Computed values

orthorhombic Zr₃NiIr₂Zn₂In in Amm2 by DFT (r2SCAN) => average interband contribution to Im(ε) in the 800–2500 nm range 42
tetragonal Mn₄CoIrSi₂ in P4̄m2 by DFT (r2SCAN) => average interband contribution to Im(ε) in the 800–2500 nm range 25
orthorhombic Ir₅Al in Cmmm by DFT (r2SCAN) => average interband contribution to Im(ε) in the 800–2500 nm range 63
Y3Al2Ge4 in C2/m by DFT (r2SCAN) => average interband contribution to Im(ε) in the 800–2500 nm range 19
orthorhombic BaAlGe₃ in Fmm2 by DFT (r2SCAN) => average interband contribution to Im(ε) in the 800–2500 nm range 22
monoclinic NiCuSb₄ in P2₁/c by DFT (r2SCAN) => average interband contribution to Im(ε) in the 800–2500 nm range 51
tetragonal MgTi₂Mo in P4/mmm by DFT (r2SCAN) => average interband contribution to Im(ε) in the 800–2500 nm range 33
hexagonal MgPdAu₆ in P6̄m2 by DFT (r2SCAN) => average interband contribution to Im(ε) in the 800–2500 nm range 25
orthorhombic Ag₂Au₅Al in Pbam by DFT (r2SCAN) => average interband contribution to Im(ε) in the 800–2500 nm range 41
orthorhombic TbPd₂Si in Pnma by DFT (r2SCAN) => average interband contribution to Im(ε) in the 800–2500 nm range 32
tetragonal YbGa₆ in P4/nbm by DFT (r2SCAN) => average interband contribution to Im(ε) in the 800–2500 nm range 36
Sc2HfTe4 in C2/m by r2SCAN+rVV10 => average interband contribution to Im(ε) in the 800–2500 nm range 18
trigonal La₂Pt₆Si in P3̄m1 by DFT (r2SCAN) => average interband contribution to Im(ε) in the 800–2500 nm range 31
Y2Ga3Al in Fmmm by DFT (r2SCAN) => average interband contribution to Im(ε) in the 800–2500 nm range 12
orthorhombic U₂Os₂Zn in Immm by DFT (r2SCAN) => average interband contribution to Im(ε) in the 800–2500 nm range 44
monoclinic Y₆C₂O in C2/m by r2SCAN+rVV10 => average interband contribution to Im(ε) in the 800–2500 nm range 17
HfPd2 in I4/mmm by DFT (r2SCAN) => average interband contribution to Im(ε) in the 800–2500 nm range 21
monoclinic Ti₂NbSe₆ in C2/m by r2SCAN+rVV10 => average interband contribution to Im(ε) in the 800–2500 nm range 14
orthorhombic Y₇Pt₂S₂ in Imm2 by DFT (r2SCAN) => average interband contribution to Im(ε) in the 800–2500 nm range 26
trigonal Ti₆Bi₂N in P3̄m1 by DFT (r2SCAN) => average interband contribution to Im(ε) in the 800–2500 nm range 42
hexagonal CaZn₂Ga₃ in P6/mmm by DFT (r2SCAN) => average interband contribution to Im(ε) in the 800–2500 nm range 40
CuAu6Zn5 in Cmmm by DFT (r2SCAN) => average interband contribution to Im(ε) in the 800–2500 nm range 14
orthorhombic NbSi in Cmcm by DFT (r2SCAN) => average interband contribution to Im(ε) in the 800–2500 nm range 25
rhombohedral SrMg₂Au₂Ge₂ in R3̄m by DFT (r2SCAN) => average interband contribution to Im(ε) in the 800–2500 nm range 16